Computed values

formula & case & theory & remark & result \\
\hline
MoOCl4 adsorbed on Mo(321) precovered with 7.2 CH3 per nm² & 1.11 nm² cell & rev-vdW-DF2 & this method missed its lab check on clean surfaces; the layer rearranges into a higher form than its reference, and a lower one may exist; the search may have missed a lower arrangement of the layer & adsorption energy (negative values indicate binding) -3.30 eV \\
EtSH adsorbed on AlN(0001), with three F for every four top Al atoms & coverage 1.00 per nm², intact & ωB97M-V//r²SCAN+rVV10 & not checked against measurements; the slab has an unscreened polarization field; a bond of the surface opens & E_ads (negative for stable adsorption) -1.93 eV \\
GaEt3 adsorbed on bare rutile SnO2(110) & coverage 0.78 per nm², intact & rev-vdW-DF2//r²SCAN+rVV10 & not checked against measurements; its spin isn't that in which it was relaxed; partly dissociated, with a bond stretched by over 18%; the gap nearly closes, so it's sensitive to the cell and method; depends on the slab's thickness; at best metastable, as a reacted form is lower in r2SCAN+rVV10 & E_ads (negative for stable adsorption) -1.68 eV \\
Ir(CH2CHCH2)(CO)3(ads) on CH2CHCH2-precovered Ir(111) with a CH2CHCH2 areal density of 3.1 × 10^14 cm⁻² & 1.61 nm² cell & RPBE//rev-vdW-DF2 & the same calculation in rev-vdW-DF2 missed its lab check on clean surfaces; a bond is so stretched that an adsorbate may be little more than its pieces; a ligand is bound by another atom than usual & adsorption energy (negative values indicate binding) 0.33 eV \\